Calculated properties

Calculations on Gd(CN2)Cl (P21/m) with r²SCAN shifted to the HSE06 gap yield a n(0) of 2.05, an electronic part of the relative permittivity (ε_el) of 4.21, a 589 nm refractive index of 2.09, a birefringence in the long-wavelength limit of 0.409, a birefringence at 589 nm of 0.443 and a constringence of 35.
With r2SCAN, we obtain for Ta3NiAl2N (Fd-3m) an average QTAIM atomic volume of Ta of 15.5 Å³, an average QTAIM atomic volume of Ni of 20.2 Å³, an average QTAIM atomic volume of Al of 9.3 Å³ and an average QTAIM atomic volume of N of 9.6 Å³.